DFT results

With HISS, we obtain for an O vacancy with added 2 H near the interface of Al2O3 on Si(001) (0.2 Å into the amorphous Al2O3 from interface 1, the upper (001) face of Si against Al2O3) (remark: one site in one model; not checked against measurements) an E_bind(2 H) referenced to free atoms, positive for binding, q = 0 for both initial and final states of 4.99 eV, a binding energy (positive if bound) relative to 2 free H atoms (Fermi level at mid-gap of Si) of 4.99 eV and a binding energy (positive if bound) relative to 2 free H atoms (Fermi level at the CBM of Si) of 4.99 eV.
With r²SCAN with HSE06 band edges, we obtain for vanadium at the Ge position in GeSi3 (P-4m2) (ordered alloy) (remark: this method missed its lab check) an upper limit of the stable charge-state range of 0.00 e and a lower end of the stable charge-state range of -1 e.
Calculations on the reaction Ru(EtCp)(dmpd)(g) + 38 O3(g) → Ru(s) + 14 CO2(g) + 38 O2(g) + 10 H2O(g) (dmpd: 2,4-dimethylpentadienyl) with optB88-vdW//rev-vdW-DF2 (remark: this method missed its lab check, putting depositions too far uphill) yield an electronic energy of reaction of -130.34 eV, a reaction free energy at 200 °C with each gas at 1 bar of -145.68 eV, a reaction free energy at 300 °C with each gas at 1 bar of -149.02 eV and a reaction free energy at 400 °C with each gas at 1 bar of -152.26 eV.
Calculations on gaseous BiH2(SMe) with PBE0-D3(BJ) yield a Bi-H bond distance, center to ligand of 1.795 Å, a Bi-S bond distance, center to ligand of 2.504 Å, an intrinsic atomic orbital (IAO) charge of the central Bi atom of 0.46 e and a Bader partial charge on the Bi centre of 0.94 e.
With GGA-PBEsol, we obtain for CaCu4In (F-43m) (r2SCAN structure) an average carrier speed at the Fermi level of 6.05 ×10⁵ m/s.
Calculations on a C atom (bonded to H, N and C; one of 2 alike) of intact adsorbed pyridine on clean NiAl(110) surface (adsorbed at an areal density of 1.08/nm²) with r²SCAN on r²SCAN+rVV10 geometries yield a C Bader charge (ground state) of 0.46 e, a net Bader charge of the core-ionized carbon atom, core-hole charge included of -0.77 e and a gain in QTAIM electron population of the adsorbate due to the core hole (exaggerates the charge transfer) of 0.92.
Calculations on the RhSi(011) surface process RhCl(PF3)2* + SiH3* → Rh(PF3)2* + SiH3Cl* (terminating layer Si, MnP-type crystal, axis order b < a < c) with rev-vdW-DF2 (remark: this method puts whole depositions too far uphill) yield a surface reaction energy ΔE, each adsorbate in its own cell of 0.55 eV.
With GGA-PBEsol, we obtain for CaBe2Ge2 (P4/nmm) (structure optimized with r2SCAN) an average carrier speed at the Fermi level of 11.7 ×10⁵ m/s.
With r²SCAN, we obtain for Na migration by the vacancy mechanism in Ta (Im-3m) (on Ta's site, paired with a vacancy of Ta) (remark: not checked against measurements) a migration barrier in all three dimensions of 0.84 eV, a highest saddle-point energy for solute jumps, relative to the most stable solute–vacancy pair of 0.17 eV and a solute–vacancy binding energy (positive = attractive) of 0.53 eV.
With ωB97M-V/C-PCM//B3LYP-D4, we obtain for the aqueous cleavage of the Si-O bond of Si(OSiH3)(OH)2-OSiH3 (a cluster model of SiO2) by acetic acid (3 further explicit waters, etchant at 1 mol/L, associative path) (remark: this method missed its lab check) a Gibbs free energy of association of the separated reactants into the reactant complex at 25 °C of 17.6 kJ mol⁻¹, a Gibbs free energy of the first transition state (Si-O bond formation) relative to the separated reactants at 25 °C of 86.9 kJ mol⁻¹, a ΔG for forming the first intermediate, an adduct, from the separate reactants at 25 °C of 81.0 kJ mol⁻¹, a Gibbs free energy change from the separated reactants to the second intermediate, an adduct, at 25 °C of 73.6 kJ mol⁻¹, a Gibbs free energy of TS3 (Si-O bond cleavage) relative to the separated reactants at 25 °C of 77.7 kJ mol⁻¹ and a ΔG(separated reactants → product complex) at 25 °C of 49.5 kJ mol⁻¹.
With r²SCAN, we obtain for Pca2₁ ZrO2 with 3.12% Al on cation sites and 1.56% F on anion sites (zero pressure, single Zr31AlO63F SQS realization, uniform (no nucleation or domain walls) switching through the tetragonal phase) (remark: the same calculation in r2SCAN+rVV10 missed its lab check; real films switch at far lower fields) an E_c (intrinsic, max. path slope, forward) of 9.3 MV/cm and a homogeneous-switching coercive field from the path's steepest slope, backward of 10.0 MV/cm.
With BEEF-vdW on rev-vdW-DF2 geometries, we obtain for an ordered monolayer of the thiol C11H22S (R-SH → RS* + H*, R = undec-10-enyl, H* on a surface anion) on bare α-Al2O3(0001) (5.11 molecules per nm², 1 per cell) (remark: not checked against measurements) a ΔE_rxn per molecule (vs uncoated surface + gas, negative if favourable) of -1.84 eV.